Computed values

Calculations on Sc2SbSe (space group P4/mmm) (on the lattice of Sc2AsSe) with HSE06 yield a density of states within about 0.2 eV of the Fermi energy of 0.275 states/eV per atom and a Fermi velocity averaged over the Fermi surface of 8.533 10⁵ m/s. With SCAN, we obtain for MgY3N (space group Pm-3m) a density of states within about 0.2 eV of the Fermi energy of 1.043 states/eV per atom. With HSE06, we obtain for LiAgCu (space group P3m1) a density of states within about 0.2 eV of the Fermi energy of 0.242 states/eV per atom and a Fermi velocity averaged over the Fermi surface of 12.38 10⁵ m/s. With HSE06, we obtain for Hf4AlC2As (space group P-6m2) (constrained to the Hf4SnC2As lattice) a density of states within about 0.2 eV of the Fermi energy of 0.347 states/eV per atom. With r2SCAN, we obtain for BaZrCu (space group P4/nmm) (constrained to the BaZrPt lattice) a density of states within about 0.2 eV of the Fermi energy of 1.124 states/eV per atom, a Drude ħω_p (rms average over x, y and z) of 2.985 eV, a bare in-plane plasma frequency ωp,ab of 3.361 eV, a direction-averaged ρλ of 16.04 10⁻¹⁶ Ω m², an ab-plane ρ × λ of 12.54 10⁻¹⁶ Ω m² and a c-axis resistivity–mean free path product of 36.15 10⁻¹⁶ Ω m². With r2SCAN, we obtain for WTiS3Te (space group P3m1) a density of states within about 0.2 eV of the Fermi energy of 0.441 states/eV per atom and a largest atomic spin magnetic moment of 0.057 μB. Calculations on Sc3Te (space group Cmcm) with LDA yield a density of states within about 0.2 eV of the Fermi energy of 1.136 states/eV per atom. Calculations on VCo2Zn (space group Fm-3m) with r2SCAN+SOC yield a density of states within about 0.2 eV of the Fermi energy of 0.520 states/eV per atom, a largest atomic spin magnetic moment of 0.880 μB and a magnitude of the largest atomic orbital magnetic moment of 0.020 μB. Calculations on Sr2Ni2Si5Ge (space group Amm2) (pressurized to 4 GPa) with BEEF-vdW yield a density of states within about 0.2 eV of the Fermi energy of 0.315 states/eV per atom. With HSEsol, we obtain for Sc2ZnIn (space group Fm-3m) (constrained to the Sc2ZnAl lattice) a density of states within about 0.2 eV of the Fermi energy of 0.492 states/eV per atom and a Fermi velocity averaged over the Fermi surface of 4.189 10⁵ m/s. With rev-vdW-DF2, we obtain for Rh3Pt (space group Pm-3m) a density of states within about 0.2 eV of the Fermi energy of 1.626 states/eV per atom, a Fermi velocity averaged over the Fermi surface of 4.041 10⁵ m/s and a total energy with respect to the I4/mmm structure of 3.45 meV/atom. Calculations on Cr3Si-type Nb3Os with WC yield a density of states within about 0.2 eV of the Fermi energy of 0.664 states/eV per atom. Calculations on SrTiPt2Ga (space group I-4m2) with PBEsol yield a density of states within about 0.2 eV of the Fermi energy of 0.998 states/eV per atom. With LDA (VWN), we obtain for MnAu5 (space group P-62m) (pressurized to 6 GPa) a density of states within about 0.2 eV of the Fermi energy of 0.449 states/eV per atom, a spin polarization near EF of -31.76 % and a largest atomic spin magnetic moment of 3.957 μB. Calculations on Hf3ZrN3 (space group R3m) with optB88-vdW yield a density of states within about 0.2 eV of the Fermi energy of 0.628 states/eV per atom. With r2SCAN+rVV10, we obtain for MoAgNi2 (space group I-4m2) (on the lattice of MoRuNi2) a density of states within about 0.2 eV of the Fermi energy of 0.967 states/eV per atom, a Fermi velocity averaged over the Fermi surface of 2.418 10⁵ m/s and a largest atomic spin magnetic moment of 0.000 μB. With r2SCAN, we obtain for YPd2Al3 (space group P6/mmm) ((10-10) biaxial strain, ε = +1.5%) a density of states within about 0.2 eV of the Fermi energy of 0.394 states/eV per atom, a strain-induced change in total energy of 6.164 meV/atom and a ⟨σ∥⟩ (tension positive) of 3.664 GPa. Calculations on Mg2PtZn (space group P4/mmm) with WC yield a density of states within about 0.2 eV of the Fermi energy of 0.301 states/eV per atom. With r2SCAN+rVV10+SOC, we obtain for ordered LaTe0.5S0.5 (space group R-3m) a density of states within about 0.2 eV of the Fermi energy of 0.347 states/eV per atom and a Fermi velocity averaged over the Fermi surface of 3.779 10⁵ m/s. Calculations on CaGe (space group Cmcm) with WC yield a density of states within about 0.2 eV of the Fermi energy of 0.448 states/eV per atom. Calculations on Ru4RhAl (space group P-6m2) with PBEsol yield a density of states within about 0.2 eV of the Fermi energy of 0.985 states/eV per atom, an isotropic shear modulus μ (Hill approximation) of 149.2 GPa, a Hill-averaged Young's modulus of 381.1 GPa, a C11 of 487.5 GPa, a C12 of 186.6 GPa and a C13 of 169.0 GPa. With SG4, we obtain for α-VIr (space group Cmmm) (ε = +2.4% along [010], all other strain components zero) a density of states within about 0.2 eV of the Fermi energy of 0.745 states/eV per atom, a Fermi velocity averaged over the Fermi surface of 2.515 10⁵ m/s, a strain-induced change in total energy of 9.986 meV/atom and an axial stress under uniaxial loading (tensile positive) of 9.943 GPa. With PBEsol, we obtain for Sc4S (space group R-3m) (at 0.5 GPa) a density of states within about 0.2 eV of the Fermi energy of 1.310 states/eV per atom. With OFR2, we obtain for YNiSi2 (space group R-3m) a density of states within about 0.2 eV of the Fermi energy of 0.313 states/eV per atom and a Fermi velocity averaged over the Fermi surface of 6.162 10⁵ m/s. With WC, we obtain for WMoSi2C4 (space group P3m1) (+2% uniaxial deformation along [0001]) a density of states within about 0.2 eV of the Fermi energy of 0.419 states/eV per atom. Calculations on YCo2Sn (space group Fm-3m) with HSE06 yield a density of states within about 0.2 eV of the Fermi energy of 0.350 states/eV per atom, a spin polarization near EF of -54.11 % and a largest atomic spin magnetic moment of 1.863 μB. Calculations on YRhPtPd (space group Pmmm) with r2SCAN yield a density of states within about 0.2 eV of the Fermi energy of 1.024 states/eV per atom, a Fermi velocity averaged over the Fermi surface of 3.436 10⁵ m/s, a Drude ħω_p (rms average over x, y and z) of 4.997 eV and a direction-averaged ρλ of 8.182 10⁻¹⁶ Ω m². Calculations on Cu3Ge (space group Pm-3m) with r2SCAN yield a density of states within about 0.2 eV of the Fermi energy of 0.302 states/eV per atom and a Fermi velocity averaged over the Fermi surface of 10.18 10⁵ m/s. With PBEsol, we obtain for Mg4Pt2GaSi (space group P-6m2) a density of states within about 0.2 eV of the Fermi energy of 0.158 states/eV per atom, an isotropic shear modulus μ (Hill approximation) of 65.27 GPa, a Hill-averaged Young's modulus of 161.4 GPa, a C11 of 227.4 GPa, a C12 of 97.01 GPa and a C13 of 33.31 GPa. With r2SCAN, we obtain for Sc2S (space group I4/mmm) a density of states within about 0.2 eV of the Fermi energy of 0.685 states/eV per atom. With HSE06, we obtain for AgIn5 (space group P4/mmm) a density of states within about 0.2 eV of the Fermi energy of 0.396 states/eV per atom. Calculations on NbPt2 (space group Immm) ((001) biaxial strain, ε = +0.8%) with PBEsol yield a density of states within about 0.2 eV of the Fermi energy of 0.555 states/eV per atom, a Fermi velocity averaged over the Fermi surface of 6.100 10⁵ m/s, a strain-induced change in total energy of 3.223 meV/atom and a ⟨σ∥⟩ (tension positive) of 4.013 GPa.